Calculated properties

Crystal & Theory & Result \\
\hline
Sb-doped a-Ti$_{0.50}$(Si,Ge)0.50/Si$_{0.5}$Ge$_{0.5}$ contact stack (wide sample 4, dopant occupying Ge site 6 in the film, next to 5 Ti, 1 Ge and 1 Si) & HSE06+SOC & energy of segregation from the bulk -0.86 eV; electron Schottky barrier shift Δφ$_{Bn}$ -0.004 eV \\
In in a void of the film (site 1, with 2 Ti and 8 Si as neighbours) at a contact of amorphous Ti0.50Si0.50 on Si, sample 1 & HSE06+SOC & energy of segregation from the bulk -1.43 eV; electron Schottky barrier shift Δφ$_{Bn}$ 0.103 eV \\
B for Si in plane 2 (site 4, with 1 Ti and 4 Si as neighbours) at a contact of amorphous Ti0.33Si0.67 on Si, sample 1 & r2SCAN (our DFT code, unrelaxed) & energy of segregation from the bulk -0.53 eV; electron Schottky barrier shift Δφ$_{Bn}$ 0.240 eV \\
As-doped a-Ti$_{0.50}$Si$_{0.50}$/Si contact (sample 6, dopant on Si site 11 in the film, coordination 5 Ti + 2 Si) & HSE06 (VASP, unrelaxed, k points: 2) & energy of segregation from the bulk -0.21 eV; electron Schottky barrier shift Δφ$_{Bn}$ -0.002 eV \\
Al_Ge at the a-Ti$_{0.50}$(Si,Ge)0.50/Si$_{0.5}$Ge$_{0.5}$ contact (plane 4, site 3, 2 Ge + 2 Si neighbours, sample 1) & r2SCAN (VASP, unrelaxed, k points: 2) & energy of segregation from the bulk -0.2 eV; electron Schottky barrier shift Δφ$_{Bn}$ 0.851 eV \\
substitutional P on Si site 1 (1 Ti and 4 Si neighbors) in layer 2 of the a-Ti$_{0.50}$Si$_{0.50}$/Si interface (sample 7) & HSE06+SOC & energy of segregation from the bulk -0.52 eV; electron Schottky barrier shift Δφ$_{Bn}$ -0.223 eV \\
P-doped a-Ti$_{0.50}$(Si,Ge)0.50/Si$_{0.5}$Ge$_{0.5}$ contact (sample 4, dopant on Ge site 6 of the film, next to 7 Ti, 1 Ge and 1 Si) & r2SCAN (VASP, relaxed, k points: 4) & energy of segregation from the bulk -1.31 eV; electron Schottky barrier shift Δφ$_{Bn}$ 0.06 eV; dopant-induced volume change -0.0923 Å3 \\
Se_Ge at the a-Ti$_{0.50}$(Si,Ge)0.50/Si$_{0.5}$Ge$_{0.5}$ contact (plane 4, site 3, 1 Ge + 3 Si neighbours, sample 4) & HSE06+SOC & energy of segregation from the bulk -0.62 eV; electron Schottky barrier shift Δφ$_{Bn}$ -0.415 eV \\
Ga for Si in plane 1 (site 1, with 1 Ge and 3 Si as neighbours) at a contact of amorphous Ti0.33(Si,Ge)0.67 on Si0.5Ge0.5, sample 3 & r2SCAN (VASP, relaxed) & energy of segregation from the bulk -0.26 eV; electron Schottky barrier shift Δφ$_{Bn}$ 0.354 eV; dopant-induced volume change 0.920 Å3 \\
C for Si in plane 3 (site 2, with 2 Ge and 2 Si as neighbours) at a contact of amorphous Ti0.62(Si,Ge)0.38 on Si0.5Ge0.5, sample 1 & r2SCAN (our DFT code, on VASP's structure) & energy of segregation from the bulk -0.2 eV; electron Schottky barrier shift Δφ$_{Bn}$ 0.014 eV \\
substitutional P on Si site 3 (4 Co and 2 Si neighbors) in layer 1 of the a-Co$_{0.50}$Si$_{0.50}$/Si interface (sample 1) & HSE06 (our DFT code, unrelaxed, k points: 2) & energy of segregation from the bulk -0.8 eV; electron Schottky barrier shift Δφ$_{Bn}$ -0.02 eV \\
Ga-for-Si substitution in layer 2 of wide a-Ti$_{0.50}$Si$_{0.50}$/Si interface sample 3 (site 6, NN: 2 Ti + 4 Si) & HSE06 (VASP, unrelaxed) & energy of segregation from the bulk -1.19 eV; electron Schottky barrier shift Δφ$_{Bn}$ 0.081 eV \\
substitutional Sn on Si site 4 (1 Ti and 4 Si neighbors) in layer 2 of the a-Ti$_{0.50}$Si$_{0.50}$/Si interface (sample 15) & HSE06+SOC & energy of segregation from the bulk -0.17 eV; electron Schottky barrier shift Δφ$_{Bn}$ -0.06 eV \\
aluminum dopant at void site 1, surrounded by 2 Ti and 6 Si atoms, in an amorphous Ti$_{0.50}$Si$_{0.50}$ contact layer on silicon (wide sample 3) & HSE06 (VASP, unrelaxed) & energy of segregation from the bulk 0.39 eV; electron Schottky barrier shift Δφ$_{Bn}$ 0.029 eV \\
interstitial sulfur occupying a film void with 1 Ti, 3 Ge and 3 Si neighbours (site 1) in wide model 3 of the amorphous Ti$_{0.50}$(Si,Ge)0.50-on-Si$_{0.5}$Ge$_{0.5}$ contact & r2SCAN (VASP, relaxed) & energy of segregation from the bulk -2.20 eV; electron Schottky barrier shift Δφ$_{Bn}$ -0.034 eV; dopant-induced volume change 10.4 Å3 \\
As for Si in plane 3 (site 1, with 2 Ge and 2 Si as neighbours) at a contact of amorphous Ti0.50(Si,Ge)0.50 on Si0.5Ge0.5, sample 6 & HSE06+SOC & energy of segregation from the bulk -0.94 eV; electron Schottky barrier shift Δφ$_{Bn}$ -0.460 eV \\
Se dopant occupying void site 2, surrounded by 2 Ti and 6 Si atoms, in the film of amorphous-Ti$_{0.50}$Si$_{0.50}$-on-Si contact sample 1 & r2SCAN (VASP, relaxed) & energy of segregation from the bulk -1.83 eV; electron Schottky barrier shift Δφ$_{Bn}$ 0.06 eV; dopant-induced volume change 13.1 Å3 \\
In_Si at the a-Ti$_{0.62}$(Si,Ge)0.38/Si$_{0.5}$Ge$_{0.5}$ contact (sample 1, plane 3, site 1, neighbours: 2 Ge, 2 Si) & r2SCAN (VASP, relaxed) & energy of segregation from the bulk -0.23 eV; electron Schottky barrier shift Δφ$_{Bn}$ 0.331 eV; dopant-induced volume change 8.12 Å3 \\
P dopant occupying void site 2, surrounded by 3 Zr and 3 Si atoms, in the film of amorphous-Zr$_{0.50}$Si$_{0.50}$-on-Si contact sample 2 & HSE06+SOC & energy of segregation from the bulk -1.64 eV; electron Schottky barrier shift Δφ$_{Bn}$ 0.180 eV \\
amorphous Ti$_{0.50}$(Si,Ge)0.50 contact to Si$_{0.5}$Ge$_{0.5}$ with Si replaced by B at film site 4 (neighbouring atoms 3 Ti, 1 Ge and 2 Si, wide sample 9) & r2SCAN (our DFT code, unrelaxed) & energy of segregation from the bulk -0.16 eV; electron Schottky barrier shift Δφ$_{Bn}$ 0.039 eV \\
B-doped a-Ni$_{0.50}$Si$_{0.50}$/Si contact (sample 3, dopant on Si site 1 in plane 2, with 4 Si neighbors) & HSE06+SOC & energy of segregation from the bulk -0.35 eV; electron Schottky barrier shift Δφ$_{Bn}$ 0.413 eV \\
C in a void of the film (site 1, with 3 Si as neighbours) at a contact of amorphous Co0.50Si0.50 on Si, sample 1 & r2SCAN (our DFT code, on VASP's structure) & energy of segregation from the bulk -0.83 eV; electron Schottky barrier shift Δφ$_{Bn}$ -0.09 eV \\
Sn-doped a-Ni$_{0.50}$Si$_{0.50}$/Si contact (sample 4, dopant on Si site 3 in plane 4, with 4 Si neighbors) & r2SCAN (VASP, unrelaxed, k points: 4, spin orbit: False) & energy of segregation from the bulk -0.07 eV; electron Schottky barrier shift Δφ$_{Bn}$ -0.012 eV \\
Sb-doped a-Co$_{0.50}$Si$_{0.50}$/Si contact (sample 2, dopant on Si site 4 in plane 3, with 4 Si neighbors) & HSE06+SOC & energy of segregation from the bulk -0.92 eV; electron Schottky barrier shift Δφ$_{Bn}$ -0.740 eV \\